[PBEsol] Zr3Cd3Cu2 in P-62m: B_0 = 105 GPa